Relaxed structures from a DFT study of Cr on Si's site at the perfect screw dislocation in Si (Fd-3m)

They can include metastable forms and reference structures, such as a clean host or a free molecule. Learned potentials proposed many of the starting structures, and made any amorphous part.

The defect in the dipole's cell (CrSi575, charge -2, net moment 3.6 μB), relaxed in r2SCAN:
576
Lattice="20.3435 -18.8596 1.9249 19.8426 18.8596 -1.9245 0 0 15.3992" pbc="T T T"
Si 28.892 9.811 -0.955
Si 13.276 8.982 -0.714
Si 26.659 9.062 -0.738
Si 13.277 6.622 -0.639
Si 15.499 9.779 -0.562
Si 24.41 13.009 -0.575
Si 17.762 5.876 -0.466
Si 24.444 5.916 -0.534
Si 19.982 6.682 -0.453
Si 19.971 9.039 -0.496
Si 22.194 9.843 -0.536
Si 15.494 12.137 -0.534
Si 22.187 12.202 -0.485
Si 17.715 12.936 -0.45
Si 17.792 3.522 -0.324
Si 17.693 15.292 -0.321
Si 19.906 16.104 -0.292
Si 13.573 -0.455 0.048
Si 15.738 0.362 -0.03
Si 39.049 0.384 0.008
Si 19.842 18.456 -0.044
Si 5.592 0.439 0.081
Si 24.653 -3.507 0.393
Si 13.508 -2.813 0.362
Si 28.782 0.545 0.44
Si 5.484 2.784 0.359
Si 34.528 3.48 0.398
Si 26.873 -2.697 0.527
Si 32.314 2.666 0.534
Si 11.321 -3.701 0.646
Si 7.717 3.507 0.609
Si 11.308 -6.021 0.72
Si 7.71 5.882 0.7
Si 29.15 -6.666 0.828
Si 30.013 6.671 0.851
Si 30.021 9.029 0.925
Si 9.056 -6.688 1.046
Si 9.925 6.651 1.042
Si 9.925 9.015 0.959
Si 31.365 -5.89 1.161
Si 31.357 -3.518 1.227
Si 27.759 6.011 1.177
Si 12.161 9.762 1.177
Si 25.546 9.849 1.234
Si 12.205 2.679 1.343
Si 27.745 3.695 1.252
Si 14.408 5.848 1.333
Si 25.544 12.213 1.299
Si 6.763 -2.666 1.38
Si 16.631 6.647 1.434
Si 23.326 6.703 1.401
Si 16.622 9.004 1.381
Si 23.319 9.062 1.371
Si 18.844 9.806 1.428
Si 14.379 12.913 1.386
Si 4.543 -3.487 1.502
Si 33.586 -2.793 1.524
Si 25.566 2.793 1.538
Si 14.426 3.489 1.485
Si 21.105 5.902 1.478
Si 18.833 12.163 1.47
Si 21.053 12.967 1.464
Si 10.288 -0.551 1.606
Si 18.916 2.735 1.634
Si 21.128 3.545 1.611
Si 21.023 15.321 1.605
Si 23.336 -0.382 1.926
Si 33.521 -0.448 1.855
Si 2.191 0.414 1.909
Si 12.409 0.355 1.884
Si 18.992 0.384 1.901
Si 25.499 0.433 1.856
Si 35.729 0.361 1.931
Si 16.786 -0.432 1.952
Si 6.672 -0.341 2.029
Si 19.152 -16.124 2.181
Si 21.364 -15.308 2.203
Si 21.283 -3.541 2.208
Si 16.836 -2.785 2.187
Si 21.345 -12.953 2.333
Si 19.091 -6.701 2.339
Si 21.309 -5.895 2.348
Si 14.624 -3.59 2.292
Si 23.493 -2.726 2.252
Si 35.66 2.707 2.27
Si 4.358 3.571 2.286
Si 16.883 -12.217 2.376
Si 23.564 -12.15 2.407
Si 16.877 -9.86 2.426
Si 23.566 -9.792 2.438
Si 19.098 -9.057 2.382
Si 14.634 -5.945 2.422
Si 14.661 -13.02 2.469
Si 25.793 -6.629 2.508
Si 10.157 -2.774 2.516
Si 12.413 -9.09 2.625
Si 25.787 -8.985 2.573
Si 12.419 -6.741 2.632
Si 28.043 -3.49 2.566
Si 31.153 3.495 2.569
Si 28.029 -5.859 2.69
Si 8.814 2.862 2.655
Si 31.15 5.857 2.705
Si 8.708 0.556 2.933
Si 28.765 0.596 2.895
Si 28.893 9.832 2.903
Si 7.935 -5.867 3.037
Si 11.059 5.845 3.035
Si 32.508 -6.748 3.084
Si 28.899 2.904 3.106
Si 13.279 8.989 3.149
Si 26.658 9.087 3.144
Si 7.947 -3.498 3.158
Si 30.257 -2.761 3.173
Si 11.064 3.481 3.179
Si 13.285 6.63 3.22
Si 26.653 6.735 3.154
Si 24.436 5.934 3.329
Si 15.503 9.78 3.292
Si 22.192 9.835 3.312
Si 15.494 12.137 3.324
Si 24.408 12.997 3.264
Si 34.711 -3.591 3.439
Si 17.757 5.869 3.383
Si 19.978 6.675 3.395
Si 19.969 9.032 3.352
Si 22.185 12.193 3.362
Si 17.714 12.94 3.405
Si 3.391 -2.719 3.484
Si 15.566 2.7 3.471
Si 17.784 3.512 3.524
Si 24.449 3.578 3.456
Si 17.688 15.296 3.541
Si 36.924 -2.786 3.55
Si 22.24 2.768 3.562
Si 19.901 16.106 3.566
Si 26.743 -0.334 3.75
Si 3.234 -0.379 3.826
Si 36.887 -0.433 3.802
Si 15.618 0.357 3.833
Si 22.28 0.417 3.833
Si 39.088 0.382 3.847
Si 19.823 18.455 3.846
Si 13.39 -0.459 3.932
Si 20.096 -0.403 3.859
Si 5.402 0.433 3.902
Si 32.511 0.362 3.873
Si 22.49 -16.096 4.103
Si 18.032 -15.344 4.144
Si 17.954 -3.57 4.127
Si 20.164 -2.755 4.103
Si 30.391 -0.548 4.115
Si 24.638 -3.49 4.236
Si 13.497 -2.803 4.212
Si 5.469 2.791 4.212
Si 18.008 -12.988 4.28
Si 24.686 -12.935 4.334
Si 20.227 -12.181 4.269
Si 20.222 -9.824 4.309
Si 22.444 -9.02 4.349
Si 15.758 -6.727 4.335
Si 22.439 -6.661 4.297
Si 17.975 -5.925 4.258
Si 26.857 -2.669 4.349
Si 34.523 3.489 4.256
Si 13.539 -12.238 4.439
Si 15.759 -9.083 4.367
Si 24.661 -5.853 4.389
Si 32.301 2.686 4.397
Si 26.909 -12.154 4.503
Si 13.54 -9.886 4.505
Si 26.91 -9.8 4.513
Si 11.264 -3.525 4.463
Si 7.656 3.679 4.494
Si 11.269 -5.9 4.558
Si 7.668 5.997 4.565
Si 29.146 -6.689 4.676
Si 30.018 6.662 4.694
Si 29.14 -9.047 4.754
Si 9.928 9.018 4.809
Si 30.02 9.023 4.77
Si 9.052 -6.665 4.905
Si 9.921 6.662 4.887
Si 31.398 -6.021 4.991
Si 31.41 -3.699 5.04
Si 27.791 5.922 5.034
Si 12.159 9.766 5.047
Si 27.792 3.562 5.119
Si 25.529 9.878 5.092
Si 6.772 -2.699 5.2
Si 12.214 2.648 5.224
Si 14.407 5.835 5.188
Si 16.624 9 5.233
Si 23.312 9.066 5.226
Si 25.53 12.23 5.157
Si 14.375 12.915 5.244
Si 4.55 -3.505 5.339
Si 14.434 3.471 5.344
Si 21.098 5.906 5.332
Si 16.632 6.641 5.286
Si 23.317 6.708 5.261
Si 18.848 9.804 5.278
Si 18.84 12.162 5.32
Si 21.062 12.969 5.313
Si 33.593 -2.812 5.368
Si 25.575 2.791 5.382
Si 8.692 0.531 5.454
Si 18.912 2.736 5.486
Si 21.123 3.55 5.468
Si 21.037 15.327 5.452
Si 33.653 -0.455 5.715
Si 6.572 -0.374 5.735
Si 18.985 0.385 5.744
Si 25.649 0.442 5.672
Si 16.791 -0.433 5.766
Si 23.439 -0.373 5.765
Si 2.188 0.411 5.815
Si 35.821 0.356 5.78
Si 12.307 0.324 5.878
Si 19.164 -16.127 6.031
Si 16.834 -2.784 6.031
Si 21.375 -15.317 6.052
Si 14.622 -3.593 6.139
Si 21.288 -3.533 6.061
Si 23.5 -2.718 6.106
Si 35.671 2.698 6.114
Si 4.353 3.568 6.143
Si 21.351 -12.961 6.183
Si 16.883 -12.213 6.229
Si 19.1 -9.052 6.235
Si 19.094 -6.696 6.193
Si 21.312 -5.889 6.199
Si 14.662 -13.014 6.328
Si 23.57 -12.159 6.258
Si 16.879 -9.856 6.278
Si 23.564 -9.803 6.288
Si 25.784 -6.661 6.349
Si 14.636 -5.947 6.264
Si 12.409 -9.085 6.448
Si 25.79 -9.022 6.416
Si 12.412 -6.729 6.436
Si 28.002 -3.513 6.38
Si 8.822 2.753 6.363
Si 31.13 3.485 6.436
Si 28.008 -5.879 6.53
Si 10.165 -2.881 6.508
Si 30.371 -0.592 6.601
Si 31.137 5.854 6.558
Si 28.892 9.82 6.749
Si 10.272 -0.574 6.783
Si 7.918 -5.861 6.897
Si 30.252 -2.9 6.877
Si 11.042 5.846 6.88
Si 32.503 -6.745 6.972
Si 7.916 -3.496 7.037
Si 28.904 2.795 7.031
Si 11.031 3.478 7.002
Si 26.652 6.739 6.968
Si 13.278 8.975 7.003
Si 26.655 9.084 6.973
Si 13.277 6.617 7.069
Si 15.501 9.776 7.142
Si 24.411 13.009 7.129
Si 17.763 5.876 7.237
Si 24.442 5.925 7.176
Si 19.972 9.039 7.206
Si 22.195 9.844 7.167
Si 15.496 12.134 7.174
Si 22.187 12.202 7.218
Si 34.697 -3.59 7.301
Si 3.413 -2.722 7.327
Si 15.583 2.705 7.331
Si 24.463 3.568 7.311
Si 19.982 6.682 7.251
Si 17.717 12.935 7.253
Si 36.908 -2.785 7.411
Si 22.25 2.766 7.41
Si 17.794 3.522 7.381
Si 17.693 15.29 7.385
Si 19.906 16.104 7.41
Si 32.377 0.299 7.592
Si 3.368 -0.378 7.686
Si 20.109 -0.4 7.704
Si 26.652 -0.386 7.688
Si 36.836 -0.437 7.71
Si 15.74 0.364 7.676
Si 22.324 0.415 7.669
Si 39.035 0.378 7.724
Si 19.84 18.455 7.663
Si 13.574 -0.453 7.752
Si 5.594 0.439 7.783
Si 28.762 0.556 7.824
Si 22.483 -16.096 7.968
Si 18.037 -15.343 7.99
Si 17.954 -3.563 7.977
Si 20.167 -2.753 7.956
Si 18.011 -12.989 8.128
Si 20.228 -12.184 8.115
Si 22.435 -6.669 8.146
Si 17.972 -5.92 8.109
Si 24.636 -3.513 8.082
Si 13.51 -2.812 8.063
Si 5.485 2.783 8.061
Si 34.516 3.462 8.094
Si 24.685 -12.937 8.195
Si 20.222 -9.828 8.157
Si 15.755 -9.081 8.219
Si 22.442 -9.026 8.197
Si 15.752 -6.724 8.187
Si 24.656 -5.872 8.233
Si 26.853 -2.715 8.211
Si 32.297 2.635 8.217
Si 13.526 -12.228 8.292
Si 11.323 -3.699 8.348
Si 7.717 3.508 8.309
Si 26.901 -12.138 8.401
Si 13.526 -9.864 8.353
Si 26.904 -9.789 8.391
Si 11.31 -6.018 8.422
Si 7.709 5.883 8.401
Si 29.137 -6.689 8.52
Si 29.141 -9.047 8.604
Si 30.021 6.671 8.551
Si 30.024 9.029 8.624
Si 9.057 -6.682 8.748
Si 9.924 6.654 8.743
Si 9.923 9.018 8.661
Si 31.358 -5.933 8.842
Si 31.347 -3.577 8.898
Si 27.773 3.684 8.94
Si 27.772 6.003 8.869
Si 12.153 9.779 8.884
Si 25.547 9.851 8.947
Si 12.204 2.679 9.045
Si 14.407 5.848 9.039
Si 25.545 12.215 9.007
Si 6.764 -2.666 9.081
Si 16.631 6.647 9.135
Si 23.327 6.706 9.109
Si 16.623 9.004 9.084
Si 23.319 9.064 9.076
Si 18.844 9.807 9.13
Si 14.371 12.922 9.085
Si 4.544 -3.488 9.204
Si 33.558 -2.801 9.22
Si 25.597 2.787 9.237
Si 14.425 3.489 9.188
Si 21.107 5.902 9.183
Si 18.834 12.163 9.172
Si 21.054 12.967 9.165
Si 10.287 -0.55 9.306
Si 18.921 2.735 9.339
Si 21.134 3.545 9.319
Si 21.025 15.322 9.306
Si 33.369 -0.469 9.598
Si 35.623 0.335 9.638
Si 2.19 0.414 9.611
Si 12.407 0.355 9.585
Si 18.999 0.385 9.613
Si 25.623 0.43 9.596
Si 16.791 -0.432 9.658
Si 23.424 -0.372 9.65
Si 6.675 -0.341 9.73
Si 19.144 -16.13 9.89
Si 21.357 -15.314 9.907
Si 21.298 -3.535 9.912
Si 16.839 -2.785 9.89
Si 21.339 -12.96 10.036
Si 19.095 -6.7 10.04
Si 21.315 -5.892 10.05
Si 14.626 -3.59 9.994
Si 23.515 -2.723 9.96
Si 35.627 2.683 9.978
Si 4.358 3.573 9.987
Si 16.877 -12.224 10.076
Si 23.558 -12.158 10.108
Si 16.876 -9.865 10.126
Si 23.558 -9.803 10.139
Si 19.098 -9.058 10.083
Si 14.636 -5.944 10.123
Si 14.654 -13.032 10.167
Si 25.776 -6.651 10.203
Si 28.023 -3.541 10.225
Si 10.157 -2.772 10.216
Si 29.023 0.523 10.243
Si 12.416 -9.089 10.326
Si 25.776 -9 10.272
Si 12.421 -6.74 10.333
Si 31.167 3.477 10.267
Si 28.005 -5.892 10.378
Si 8.815 2.865 10.355
Si 31.157 5.841 10.399
Si 8.71 0.558 10.633
Si 28.895 9.826 10.605
Si 7.935 -5.866 10.74
Si 30.197 -2.687 10.701
Si 28.936 2.81 10.75
Si 11.058 5.851 10.737
Si 32.493 -6.725 10.796
Si 26.666 9.064 10.848
Si 7.947 -3.497 10.859
Si 11.063 3.485 10.88
Si 13.281 6.641 10.923
Si 26.672 6.703 10.86
Si 13.273 9.004 10.853
Si 24.446 5.924 11.029
Si 15.5 9.787 10.991
Si 22.191 9.837 11.014
Si 15.489 12.144 11.021
Si 24.407 12.999 10.968
Si 34.696 -3.581 11.139
Si 17.757 5.869 11.084
Si 19.977 6.676 11.096
Si 19.969 9.033 11.053
Si 22.185 12.195 11.064
Si 17.711 12.943 11.103
Si 36.912 -2.783 11.248
Si 3.392 -2.719 11.185
Si 15.565 2.698 11.171
Si 17.782 3.512 11.224
Si 24.472 3.568 11.156
Si 17.686 15.3 11.235
Si 22.259 2.762 11.263
Si 19.899 16.108 11.263
Si 3.239 -0.378 11.524
Si 26.966 -0.354 11.477
Si 36.848 -0.43 11.492
Si 15.612 0.356 11.531
Si 22.322 0.412 11.539
Si 39.061 0.381 11.539
Si 19.823 18.458 11.53
Si 13.386 -0.46 11.631
Si 20.124 -0.403 11.561
Si 32.204 0.255 11.632
Si 5.406 0.435 11.601
Si 22.49 -16.095 11.805
Si 18.007 -15.359 11.846
Si 17.961 -3.57 11.828
Si 20.174 -2.756 11.806
Si 24.665 -3.491 11.941
Si 13.495 -2.804 11.912
Si 5.472 2.794 11.911
Si 17.996 -13 11.982
Si 24.687 -12.933 12.035
Si 20.218 -12.188 11.97
Si 20.219 -9.829 12.01
Si 22.442 -9.022 12.05
Si 15.76 -6.728 12.035
Si 22.444 -6.661 11.999
Si 17.978 -5.925 11.959
Si 26.902 -2.692 12.045
Cr 29.959 -0.657 12.044
Si 34.473 3.452 11.96
Si 13.54 -12.244 12.139
Si 15.759 -9.085 12.067
Si 24.669 -5.855 12.091
Si 32.249 2.613 12.114
Si 26.911 -12.148 12.204
Si 13.541 -9.891 12.204
Si 26.913 -9.792 12.214
Si 11.262 -3.527 12.163
Si 7.658 3.684 12.194
Si 11.269 -5.902 12.258
Si 7.67 6.004 12.265
Si 29.143 -6.668 12.372
Si 30.024 6.639 12.392
Si 29.142 -9.03 12.455
Si 9.928 9.034 12.508
Si 30.02 9.005 12.468
Si 9.052 -6.67 12.605
Si 9.922 6.674 12.587
Si 31.372 -5.915 12.674
Si 31.36 -3.558 12.681
Si 27.817 5.843 12.727
Si 12.15 9.81 12.74
Si 27.84 3.453 12.822
Si 25.533 9.869 12.788
Si 6.772 -2.698 12.901
Si 12.213 2.648 12.922
Si 14.406 5.835 12.884
Si 16.623 9.003 12.93
Si 23.314 9.062 12.924
Si 25.531 12.223 12.855
Si 14.37 12.929 12.938
Si 4.55 -3.503 13.04
Si 14.432 3.472 13.041
Si 21.1 5.904 13.029
Si 16.629 6.643 12.984
Si 23.319 6.704 12.955
Si 18.846 9.807 12.976
Si 18.838 12.165 13.016
Si 21.06 12.972 13.011
Si 33.574 -2.777 13.059
Si 25.598 2.765 13.078
Si 21.036 15.329 13.15
Si 8.692 0.532 13.154
Si 18.912 2.735 13.181
Si 21.125 3.548 13.16
Si 6.573 -0.373 13.434
Si 33.59 -0.419 13.388
Si 18.98 0.383 13.429
Si 25.745 0.421 13.361
Si 16.787 -0.436 13.457
Si 23.502 -0.379 13.463
Si 2.188 0.414 13.507
Si 35.779 0.359 13.467
Si 12.305 0.324 13.576
Si 19.155 -16.128 13.729
Si 21.369 -15.317 13.75
Si 16.831 -2.787 13.727
Si 14.62 -3.596 13.837
Si 21.301 -3.533 13.762
Si 23.521 -2.723 13.809
Si 35.662 2.7 13.809
Si 4.355 3.572 13.841
Si 21.35 -12.961 13.881
Si 16.867 -12.227 13.93
Si 19.095 -9.057 13.935
Si 19.095 -6.699 13.893
Si 21.316 -5.89 13.9
Si 14.644 -13.041 14.029
Si 23.57 -12.156 13.957
Si 16.873 -9.866 13.978
Si 23.568 -9.799 13.988
Si 14.634 -5.951 13.963
Si 12.407 -9.094 14.147
Si 25.796 -9.012 14.117
Si 12.41 -6.735 14.135
Si 25.796 -6.649 14.054
Si 28.037 -3.488 14.098
Si 8.823 2.754 14.062
Si 31.111 3.464 14.149
Si 28.022 -5.857 14.237
Si 10.164 -2.881 14.208
Si 31.13 5.835 14.266
Si 10.271 -0.575 14.483
Si 30.385 -0.446 14.538
Si 7.918 -5.863 14.596
Si 30.269 -2.784 14.598
Si 11.043 5.848 14.576
Si 26.661 6.709 14.648
Si 32.483 -6.684 14.655
Si 7.915 -3.498 14.737
Si 11.032 3.48 14.7
Si 28.91 2.732 14.811
Si 34.691 -3.577 14.981
Si 3.411 -2.72 15.026
Si 15.582 2.704 15.026
Si 24.461 3.559 14.995
Si 36.906 -2.779 15.104
Si 22.246 2.761 15.1
Si 22.306 0.407 15.332
Si 3.366 -0.376 15.381
Si 20.094 -0.405 15.383
Si 26.686 -0.369 15.435
Si 36.855 -0.429 15.373
Si 32.434 0.34 15.352
Si 20.162 -2.756 15.648
Si 22.485 -16.093 15.663
Si 18.03 -15.342 15.686
Si 17.949 -3.566 15.673
Si 18.009 -12.988 15.826
Si 20.227 -12.182 15.813
Si 22.441 -6.666 15.847
Si 17.968 -5.923 15.807
Si 24.689 -12.931 15.894
Si 20.224 -9.827 15.856
Si 15.75 -9.086 15.917
Si 22.444 -9.022 15.897
Si 15.749 -6.728 15.885
Si 24.663 -5.864 15.937
Si 13.518 -12.239 15.993
Si 26.905 -12.131 16.101
Si 13.522 -9.872 16.052
Si 26.911 -9.779 16.091
Si 29.146 -9.03 16.308
